First-principles data

When BaLaZnIn3 (P3m1) is calculated with r2SCAN meta-GGA, the formation energy from the elements is -0.59 eV atom⁻¹.
When ordered SnS0.25Se0.5Te0.25 (P4/mmm) is calculated with r2SCAN meta-GGA, the formation energy from the elements is -0.34 eV atom⁻¹.